Calculated properties

With r²SCAN, we obtain for missing O atom with 2 F atoms added, near the boundary of amorphous Al<sub>2</sub>O<sub>3</sub> on amorphous InGaZnO<sub>4</sub> (distance from interface 2 into the amorphous Al<sub>2</sub>O<sub>3</sub>: 2.0 Å) (remark: one site in one model; a lower structure may be missing; not checked against measurements) a total binding energy with respect to 2 isolated F atoms (positive = stable), Fermi level at the a-InGaZnO<sub>4</sub> valence band edge of 6.06 eV, an E<sub>b</sub> relative to 2 free F atoms (positive if bound), E<sub>F</sub> at midgap of a-InGaZnO<sub>4</sub> of 7.57 eV and a binding energy against dissociation into 2 free F atoms (positive = bound), at E<sub>F</sub> = E<sub>C</sub> of amorphous InGaZnO<sub>4</sub> of 9.08 eV.
With HISS, we obtain for an O vacancy with added 2 F near the interface of amorphous SiO2 on amorphous InGaZnO4 (1.6 Å into the amorphous SiO2 from interface 1) (remark: one site in one model; not checked against measurements) an E<sub>b</sub> relative to 2 free F atoms (positive if bound), at fixed charge q = 0 of 10.34 eV, a total binding energy with respect to 2 isolated F atoms (positive = stable), Fermi level at the a-InGaZnO<sub>4</sub> valence band edge of 2.77 eV, an E<sub>b</sub> relative to 2 free F atoms (positive if bound), E<sub>F</sub> at midgap of a-InGaZnO<sub>4</sub> of 6.32 eV and a binding energy against dissociation into 2 free F atoms (positive = bound), at E<sub>F</sub> = E<sub>C</sub> of amorphous InGaZnO<sub>4</sub> of 9.87 eV.